Task: estimate the SevenNet-l3i5 (machine-learned potential) result for a neutral nitrogen-site vacancy (VN) (next to 1 Si) in Zr₃Si₃N₈ (space group R3) (28-atom cell, from the pure elements).
Answer: E_form 3.32 eV

Q: What does SevenNet-l3i5 (machine-learned potential) give for Ta2AsP (space group Imm2)?
A: The mean atomic volume is 16.9 Å³ per atom.

Q: What does HSE06@PBE give for the (110) surface of zinc-blende CdTe (space group F-43m) (6.9 Å film)?
A: The calculated bandgap is 2.22 eV.
Measurements on bulk CdTe (F-43m) find a band gap of 1.5 eV (bulk).

Task: estimate the LDA result for a neutral indium-on-antimony antisite defect (InSb) in InSb (space group P3m1) (36-atom cell) (remark: doubtful).
Answer: net spin magnetisation per cell 0.002 μB

Task: estimate the optB86b-vdW result for Sn₂Pt₂S₂SbSe₅ (space group Cm) (close pair) (remark: doubtful: it includes the strain energy of another functional's geometry).
Answer: defect pairing energy (negative when pairing is favourable) -0.054 eV

Task: estimate the PBE result for L10 NiCu(110) surface (8.7 Å film).
Answer: electron work function 4.91 eV

Task: estimate the MS2 result for TiNiGe (space group Pnma).
Answer: mean atomic volume 13.5 Å³ per atom

Task: estimate the PBEsol result for Hf₂PbSi₃N₈ (space group C2).
Answer: D_calc 7.622 g cm⁻³, mean NN distance 1.807 Å, length of lattice vector a 9.122 Å, lattice parameter b 7.629 Å, cell length c 6.467 Å and conventional unit cell angle β 132.6 deg

Q: What does PBE give for HfGeZrTiO8 (space group P2)?
A: The mean atomic volume is 12.8 Å³ per atom.

Task: estimate the HSE06 result for V₂MnCoSb₂(112̄0) surface (space group R3m) (8.3 Å film) (remark: doubtful).
Answer: calculated Eg^dir 0.617 eV

Q: What does PBE give for the (100) surface of YPd2Sb2 (space group P4/nmm) (4.5 Å film)?
A: The calculated bandgap is 0.00 eV.

Task: estimate the PBE result for CsPbBr₃(100) surface (space group I4/mcm) (4.0 Å film).
Answer: calculated Eg^dir 1.744 eV

Q: What does rVV10 give for a neutral sulfur-on-nickel antisite defect (SNi) in NiPS₃ (space group C2/m) (30-atom cell)?
A: The net spin magnetisation per cell is 2 μB and the maximum local spin moment is 1.197 μB.

Q: What does PBEsol give for the (100) surface of Sc3Ga2N5 (space group C2/m) (18.0 Å film)?
A: The mean NN distance is 2.088 Å, the separation of the film's two opposite outermost atomic planes is 16.90 Å and the shortest interatomic contact is 1.885 Å.

Q: What does LDA give for a neutral germanium-site vacancy (VGe) (next to 3 Ge and 1 Si) in ordered Ge₀.₇₅Si₀.₂₅ (space group P3m1) (36-atom cell, Ge-rich) (remark: doubtful: it includes the strain energy of another functional's geometry)?
A: The E_form is 2.70 eV.

Task: estimate the MACE-MPA-0 (machine-learned potential) result for gallium replacing silicon (GaSi) in Zn₂SiO₄-II (1 in 4).
Answer: energy of substitution 4.14 eV